Q: What does ωB97M-V/C-PCM//B3LYP-D4 give for the aqueous cleavage of the Si-N bond of Si(NH2)2(OH)-NHSiH3 (a cluster model of silicon nitride) by OH⁻ (3 further explicit waters, etchant at 1 mol/L, associative path) (remark: this method missed its lab check; in ωB97M-V/SMD it lies below a neighboring minimum, so is no barrier from that side)?
A: The relative Gibbs energy of TS3 (Si-N scission, 25 °C, separated reactants = 0) is 60.0 kJ mol⁻¹.

Q: What does ωB97M-V/SMD//B3LYP-D4 give for the aqueous cleavage of the Ge-Cl bond of Ge(OH)3-Cl by HF (3 further explicit waters, etchant at 1 mol/L, associative path) (remark: this method missed its lab check; in ωB97M-V/SMD it lies below a neighboring minimum, so is no barrier from that side)?
A: The ΔG(TS3, Ge–Cl cleavage + H transfer) vs. separated reactants at 25 °C is 17.2 kJ mol⁻¹.

Task: estimate the r²SCAN-D4/SMD//B3LYP-D4 result for the aqueous reaction of OH⁻ and N(CH3)4⁺ with Si(OH)3-NH2 (a model cluster for Si3N4) that breaks the Si–N bond (1 M pre-complexed etchant, +3 explicit H2O, associative route) (remark: this method missed its lab check; in ωB97M-V/SMD it lies below a neighboring minimum, so is no barrier from that side).
Answer: relative Gibbs energy of the third transition state (hydrogen transfer, 25 °C, separated reactants = 0) -14.1 kJ mol⁻¹ and ΔG(TS4) vs. separated reactants (Si–N cleavage, 25 °C) -13.0 kJ mol⁻¹

Q: What does PBE0-D3(BJ)/SMD//B3LYP-D4 give for the aqueous cleavage of the Ge-O bond of GeF3-OSiH3 (a cluster model of SiGe's oxide) by HF (3 further explicit waters, etchant at 1 mol/L, associative path) (remark: this method missed its lab check; in ωB97M-V/SMD it lies below a neighboring minimum, so is no barrier from that side)?
A: The relative Gibbs energy of the third transition state (hydrogen transfer, 25 °C, separated reactants = 0) is -40.7 kJ mol⁻¹ and the Gibbs free energy of the fourth transition state (H transfer) relative to the separated reactants at 25 °C is -24.6 kJ mol⁻¹.

Task: estimate the ωB97M-V/SMD//B3LYP-D4 result for Si–O scission in SiH3-OH by HF2⁻(aq) (3 additional explicit H₂O, etchant at 1 mol L⁻¹, associative reaction path) (remark: this method missed its lab check; no saddle was found, so a constrained structure stands in for it).
Answer: relative Gibbs energy of TS3 (Si-O scission, 25 °C, separated reactants = 0) 26.5 kJ mol⁻¹

Q: What does ωB97M-V/C-PCM//B3LYP-D4 give for the aqueous cleavage of the Si-Si bond of SiH(OH)-SiH2 in the ring SiH(OH)(SiH2)3 (a cluster model of amorphous silicon) by HF (3 additional explicit H₂O, etchant at 1 mol L⁻¹, associative reaction path) (remark: this method missed its lab check; in ωB97M-V/SMD it lies below a neighboring minimum, so is no barrier from that side)?
A: The relative Gibbs energy of the third transition state (hydrogen transfer, 25 °C, separated reactants = 0) is 18.2 kJ mol⁻¹.

Q: What does ωB97M-V/C-PCM//B3LYP-D4 give for the reaction of Si(NH2)3-NHSi(OH)3 (SiN cluster model) with liquid water to break the Si-N bond (associative pathway in pure water, 3 extra explicit H2O) (remark: this method missed its lab check; in ωB97M-V/SMD it lies below a neighboring minimum, so is no barrier from that side)?
A: The relative Gibbs energy of the third transition state (hydrogen transfer, 25 °C, separated reactants = 0) is 23.9 kJ mol⁻¹ and the Gibbs free energy of the fourth transition state (H transfer) relative to the separated reactants at 25 °C is 37.4 kJ mol⁻¹.

Task: estimate the r²SCAN-D4/SMD//B3LYP-D4 result for Si-O scission by HF (aqueous, HSQ cluster model SiH3-OSiH3) (3 additional explicit H₂O, etchant at 1 mol L⁻¹, associative reaction path) (remark: this method missed its lab check; no saddle was found, so a constrained structure stands in for it).
Answer: relative Gibbs energy of TS3 (Si-O scission, 25 °C, separated reactants = 0) 30.2 kJ mol⁻¹

Q: What does PBE0-D3(BJ)/SMD//B3LYP-D4 give for Si–C bond cleavage in the SiC or SiCO cluster model SiF3-CH(SiH3)2 by OH⁻ in aqueous solution (3 additional explicit H₂O, etchant at 1 mol L⁻¹, associative reaction path) (remark: this method missed its lab check; in ωB97M-V/SMD it lies below a neighboring minimum, so is no barrier from that side)?
A: The free energy of the third transition state (4 hydrogen transfers) relative to the isolated reactants at 25 °C is 38.5 kJ mol⁻¹.

Q: What does ωB97M-V/SMD//B3LYP-D4 give for the aqueous cleavage of the Si-O bond of SiF3-OSi(OH)3 (a cluster model of SiO2) by HF (3 further explicit waters, etchant at 1 mol/L, associative path) (remark: this method missed its lab check; in ωB97M-V/SMD it lies below a neighboring minimum, so is no barrier from that side)?
A: The relative Gibbs energy of the third transition state (hydrogen transfer, 25 °C, separated reactants = 0) is -1.4 kJ mol⁻¹.

Task: estimate the r²SCAN-D4/SMD//B3LYP-D4 result for the aqueous cleavage of the Si-Si bond of Si(OH)-Si at a corner of a ten-atom cage cut from silicon and capped with H, as on a (111) face (a cluster model of silicon) by water (3 further explicit waters, in pure water, associative path) (remark: this method missed its lab check; in ωB97M-V/SMD it lies below a neighboring minimum, so is no barrier from that side).
Answer: free energy of the third transition state (2 hydrogen transfers) relative to the isolated reactants at 25 °C 83.4 kJ mol⁻¹

Task: estimate the PBE0-D3(BJ)/SMD//B3LYP-D4 result for attack by HF2⁻(aq) on the SiON model cluster Si(NHSiH3)(OSiH3)(OH)-NHSiH3 with rupture of the Si–N bond (3 additional explicit H₂O, etchant at 1 mol L⁻¹, associative reaction path) (remark: this method missed its lab check).
Answer: relative Gibbs energy of TS3 (Si-N scission, 25 °C, separated reactants = 0) 18.3 kJ mol⁻¹ and ΔG of the product complex vs. separated reactants (25 °C) -18.3 kJ mol⁻¹